Calculated properties

According to r2SCAN+U, AcMnTeO₆ (#9) has an n-type DOS effective mass of 4.4 m_0, a N_C (300 K) of 2.3e+20 cm⁻³, an energy separation to the next conduction band of the same spin of 0.05 eV, a spin splitting between the conduction band edges of 0.85 eV, a hole effective mass m_h* of 5.9 m_0 and a m*_DOS,h of 3.7 m_0.
At the r2SCAN+rVV10 level, C₁₆H₁₂FNO₅S (#2) shows an n-type DOS effective mass of 7.3 m_0, a N_C (300 K) of 5e+20 cm⁻³, an energy separation to the next conduction band of 0.00 eV, a hole effective mass m_h* of 34 m_0, a m*_DOS,h of 9.7 m_0 and an effective density of states at the valence band edge at 300 K of 7.5e+20 cm⁻³.
At the r2SCAN+rVV10 level, K2MgNp2Se6 (C2/m) shows an n-type DOS effective mass of 24 m_0, a N_C (300 K) of 3e+21 cm⁻³, an energy separation to the next conduction band of the same spin of 0.00 eV, a hole effective mass m_h* of 4.0 m_0, a m*_DOS,h of 8.1 m_0 and an effective density of states at the valence band edge at 300 K of 5.8e+20 cm⁻³.
According to r2SCAN, Ac₂GaAlO₆ (#225) has an n-type DOS effective mass of 0.73 m_0, a N_C (300 K) of 1.6e+19 cm⁻³, an energy separation to the next conduction band of 0.00 eV, a hole effective mass m_h* of 1.4 m_0, a m*_DOS,h of 13 m_0 and an effective density of states at the valence band edge at 300 K of 1.1e+21 cm⁻³.
According to r2SCAN+rVV10, MgGeF₆·6H₂O (#14) has an n-type DOS effective mass of 0.63 m_0, a N_C (300 K) of 1.3e+19 cm⁻³, an energy separation to the next conduction band of 1.08 eV, a hole effective mass m_h* of 19 m_0, a m*_DOS,h of 14 m_0 and an effective density of states at the valence band edge at 300 K of 1.4e+21 cm⁻³.
According to r2SCAN+rVV10, C7H7BO3 (Cc) has an n-type DOS effective mass of 6.6 m_0, a N_C (300 K) of 4.2e+20 cm⁻³, an energy separation to the next conduction band of 0.20 eV, a hole effective mass m_h* of 3.8 m_0, a m*_DOS,h of 5.4 m_0 and an effective density of states at the valence band edge at 300 K of 3.1e+20 cm⁻³.
At the r2SCAN level, Na2Cd3O4 (C2/m) shows an n-type DOS effective mass of 0.26 m_0, a N_C (300 K) of 3.3e+18 cm⁻³, an energy separation to the next conduction band of 3.30 eV, a hole effective mass m_h* of 1.3 m_0, a m*_DOS,h of 4.2 m_0 and an effective density of states at the valence band edge at 300 K of 2.2e+20 cm⁻³.
According to r2SCAN+rVV10, KNaCeBr₆ (#102) has an n-type DOS effective mass of 38 m_0, a N_C (300 K) of 5.9e+21 cm⁻³, an energy separation to the next conduction band of 0.00 eV, a hole effective mass m_h* of 2.5 m_0, a m*_DOS,h of 2.3 m_0 and an effective density of states at the valence band edge at 300 K of 8.6e+19 cm⁻³.
According to r2SCAN+rVV10, RbAgBrCl (#63) has an n-type DOS effective mass of 0.37 m_0, a N_C (300 K) of 5.5e+18 cm⁻³, an energy separation to the next conduction band of 1.07 eV, a hole effective mass m_h* of 1.2 m_0, a m*_DOS,h of 5.6 m_0 and an effective density of states at the valence band edge at 300 K of 3.3e+20 cm⁻³.
According to r2SCAN+rVV10, Rb₃Dy₂YS₆ (#12) has an n-type DOS effective mass of 1.3 m_0, a N_C (300 K) of 3.9e+19 cm⁻³, an energy separation to the next conduction band of 0.49 eV, a hole effective mass m_h* of 0.92 m_0, a m*_DOS,h of 1.8 m_0 and an effective density of states at the valence band edge at 300 K of 5.9e+19 cm⁻³.
At the r2SCAN level, Cu₂AuPS₄ (#121) shows an n-type DOS effective mass of 0.21 m_0, a N_C (300 K) of 2.3e+18 cm⁻³, an energy separation to the next conduction band of 0.71 eV, a hole effective mass m_h* of 0.98 m_0, a m*_DOS,h of 3.0 m_0 and an effective density of states at the valence band edge at 300 K of 1.3e+20 cm⁻³.
According to r2SCAN, SrGaPuO₅ (#15) has an n-type DOS effective mass of 24 m_0, a N_C (300 K) of 2.9e+21 cm⁻³, an energy separation to the next conduction band of the same spin of 0.00 eV, a spin splitting between the conduction band edges of 0.43 eV, a hole effective mass m_h* of 3.8 m_0 and a m*_DOS,h of 4.1 m_0.
According to r2SCAN+rVV10, CsYMgSe3 (Cmcm) has an n-type DOS effective mass of 1.3 m_0, a N_C (300 K) of 3.6e+19 cm⁻³, an energy separation to the next conduction band of 0.22 eV, a hole effective mass m_h* of 1.3 m_0, a m*_DOS,h of 2.0 m_0 and an effective density of states at the valence band edge at 300 K of 6.9e+19 cm⁻³.
According to r2SCAN, NaTl₂AlF₆ (#166) has an n-type DOS effective mass of 2.6 m_0, a N_C (300 K) of 1.1e+20 cm⁻³, an energy separation to the next conduction band of 0.34 eV, a hole effective mass m_h* of 2.1 m_0, a m*_DOS,h of 7.7 m_0 and an effective density of states at the valence band edge at 300 K of 5.4e+20 cm⁻³.
At the r2SCAN level, SrIrTeO₆ (#149) shows an n-type DOS effective mass of 12 m_0, a N_C (300 K) of 9.8e+20 cm⁻³, an energy separation to the next conduction band of the same spin of 1.87 eV, a hole effective mass m_h* of 4.3 m_0, a m*_DOS,h of 4.3 m_0 and an effective density of states at the valence band edge at 300 K of 2.2e+20 cm⁻³.
At the r2SCAN+rVV10 level, Cs2Li2PbBr6 (C2/m) shows an n-type DOS effective mass of 1.4 m_0, a N_C (300 K) of 4.3e+19 cm⁻³, an energy separation to the next conduction band of 0.36 eV, a hole effective mass m_h* of 1.8 m_0, a m*_DOS,h of 3.3 m_0 and an effective density of states at the valence band edge at 300 K of 1.5e+20 cm⁻³.